Computed values

Compound, Symmetry, Case, Theory, Result
zincblende boron arsenide, -, "+3% uniaxial strain along [001], other dimensions held", DFT (r2SCAN), lowest optical phonon at the zone centre (negative if imaginary) 673.0 cm⁻¹
rhombohedral TlTaF₆, R3̄m, -, DFT (r2SCAN), mean electronic relative permittivity 2.458; long-wavelength refractive index (mean over directions) 1.568; birefringence (extraordinary less ordinary index) 0.030
hexagonal Ti₄CuInN₂, P6̄m2, -, optPBE-vdW, energy of formation -1.04 eV/atom
orthorhombic InBiO₄, Cmmm, "+1.5% biaxial strain in the (001) plane, other dimensions held", DFT (r2SCAN), mean distance to the nearest neighbour 2.122 Å; shortest distance from O to its first shell of neighbours 2.088 Å; longest distance from O to its first shell of neighbours 2.220 Å
hexagonal HfNbCAl, P6₃mc, -, hybrid DFT (HSE06), calculated band gap 0.00 eV
hexagonal scandium monotelluride, P6̄m2, -, LAK, density of states within about 0.2 eV of the Fermi level 1.303 states/eV per atom; mean Fermi velocity 2.677 10⁵ m/s
trigonal LiSrCuF₆, P312, +0.75% uniaxial strain along [1-100], hybrid DFT (HSE06), lowest optical phonon at the zone centre (negative if imaginary) 94.62 cm⁻¹
trigonal Si₅C, P3m1, -1.6% biaxial strain in the (0001) plane, DFT (r2SCAN), volume 16.4 Å³/atom